When the (11-20) surface of Ti2CSb in R-3m (8.0 Å film) is calculated with DFT-r2SCAN, the workfunction is 4.02 eV.
When a (110) slab of ordered PdIn<sub>0.5</sub>Al<sub>0.5</sub> (t ≈ 9 Å, outermost Al atoms replaced with Hf) is calculated with DFT-r2SCAN, the workfunction is 4.17 eV.
We ran DFT-HSE06 on AuCu3-type Pd<sub>3</sub>Y (1 1 1) (4.7 Å thick) (remark: doubtful) and found that its workfunction is 3.88 eV.
We ran TM on GeY (1 0 0) in Pnma (3.9 Å thick) and found that its workfunction is 2.80 eV.
We ran DFT-r2SCAN on IrTi<sub>3</sub> (0 1 0) in Immm (4.4 Å thick) and found that its workfunction is 4.31 eV.
We ran DFT-HSE06 on AgCu<sub>8</sub> (0001) in R-3 (12.5 Å thick) and found that its workfunction is 4.52 eV.
When AlCo<sub>2</sub>Zr<sub>2</sub> (0 1 0) in Immm (15.6 Å thick) is calculated with OFR2, the workfunction is 4.15 eV.
We ran SG4 on a sheet of TaSn4S5Se5 in Cm (1 layer) (remark: doubtful) and found that its workfunction is 5.30 eV.
When the (110) surface of Fe4Pd4Ni in I4/mmm (11.4 Å film) is calculated with DFT-PBEsol, the workfunction is 4.72 eV.
When a (010) slab of Al<sub>4</sub>IrRh (thickness ≈ 7 Å, indices referred to the ordered cell) is calculated with DFT-HSE06, the workfunction is 4.53 eV.
When the (010) surface of Na2TiNi2S4 in C2/m (7.0 Å film) is calculated with DFT-r2SCAN, the workfunction is 4.78 eV.
When AuIn<sub>2</sub>NiPd (11-20) in P3m1 (8.8 Å thick) is calculated with BEEF-vdW, the workfunction is 4.62 eV.